DFT results

Pca2₁ ZrO2 with 6.25% Sc on cation sites, compensated by vacancies on 1.56% of O sites, (111) film, biaxial strain ε = 0%, one quasi-random cation arrangement in a Zr30Sc2O63 cell by r2SCAN+rVV10 (remark: not checked against measurements) -> lattice parameter a 5.257 angstrom, lattice parameter b 5.055 angstrom, cell length c 5.101 angstrom
Pca2₁ HfO2 with 6.25% Sr on cation sites, compensated by vacancies on 3.12% of O sites, unstressed, one Hf30Sr2O62 SQS, +P to −P along the lowest unconstrained path located, 32 f.u. switched by HSE06 on r2SCAN+rVV10 geometries (remark: not checked against measurements) -> ΔEsw (switching barrier) 33.2 meV per formula unit
amorphous MoO3 with 4.1 OH per nm² (a model of molybdenum's native oxide), reaction O-H* + HfCl4 → O-HfCl3* + HCl, 1.46 nm² cell, gas at 10 Pa by transition-state theory on r2SCAN+rVV10 (remark: not checked against measurements; one patch of a glass that a learned potential made) -> Ea,des of the gaseous product at 250 °C (Arrhenius) 0.52 eV, base-10 logarithm of the Arrhenius A factor for release of the gaseous product from the surface, in s⁻¹, at 250 °C 15.6, base-10 logarithm of the product desorption rate constant in s⁻¹ at 250 °C 10.5
bixbyite Y2O3, Ge_Y center, global-minimum configuration found for each charge state by HSE06 (remark: its two charges lie on unlike sites or axes; not checked against measurements) -> Fermi level above EV at which the stable charge state changes between +1 and -1, for a hydrostatic volume change of -1.5% 3.811 eV, Fermi level above EV at which the stable charge state changes between +1 and -1, for a hydrostatic volume change of +1.5% 3.591 eV, Ev-referenced +1/-1 charge-state transition energy at -2% biaxial strain in the (001) plane, most favourable orientation 3.810 eV, Ev-referenced +1/-1 charge-state transition energy at +2% biaxial strain in the (001) plane, most favourable orientation 3.507 eV, (+1/-1) charge transition level above the VBM at -1% strain under uniaxial stress along [110], most favorable defect orientation 3.716 eV, (+1/-1) charge transition level above the VBM at +1% strain under uniaxial stress along [110], most favorable defect orientation 3.674 eV
reaction GeF3(OH)(g) + e⁻ → GeF3(g) + OH⁻(g) by CCSD(T)//ωB97X-D3(BJ) (remark: not checked against measurements) -> thermochemical threshold at 0 K 2.79 eV
amorphous InGaZnO4 of low density (5.24 g/cm³), Zn atom (bonded to 4 O and 1 H; to 5 O without the defect; 2.02 Å from the defect) at an O vacancy holding two H (charge +2; as one H on metal and a hydroxyl; the missing O was bonded to 2 In and 2 Zn; nearest metals Zn at 1.9 Å, Zn at 2.0 Å, In at 2.3 Å, In at 2.7 Å and Ga at 3.5 Å) by LAK on r2SCAN geometries (remark: such values missed their lab check; a learned potential made the glass) -> ⁶⁷Zn quadrupole coupling C_Q (eQV_zz/h) 40.4 MHz
second transition state in the aqueous cleavage of the Si-H bond of Si(OSiH3)3-H (a cluster model of silicon's native oxide) by water (helped by ethylenediamine), 3 further explicit waters, etchant at 1 mol/L, associative path; at this point: Si-H breaks and 2 H transfers by ωB97M-V/SMD//B3LYP-D4 -> Wiberg bond index of the Si–H bond to the leaving group 0.23, IAO charge on the central Si atom 1.81 e, leaving H atom charge (IAO) -0.29 e
gaseous TiF4(py), name: tetrafluoro(pyridine)titanium by ωB97M-V//ωB97X-D3(BJ) -> C 2p AO contribution to the ionized MO (vertical ionization) 98 %, r.m.s. radius of the orbital that loses an electron on vertical ionisation 1.7 angstrom